DFT results

formula; symmetry; case; theory; remark; result
SrSnS3; Pnma, orthorhombic; sulfur interstitial; hybrid DFT (HSE06); -; "(0/+2) thermodynamic transition level above the valence band edge 0.62 eV; (0/+2) thermodynamic transition level below the conduction band edge 0.99 eV"
cubic boron arsenide; -; pair made of hydrogen in an interstitial position and a vacancy on the arsenic sublattice; DFT (r2SCAN); "v_As–H_i(0) can rearrange into a lower defect; v_As–H_i can rearrange into a lower defect; v_As(0) can rearrange into a lower defect"; binding energy for V(As)^0 + H(i)^0 -> (V(As)-H(i))^0 (positive = bound) 3.66 eV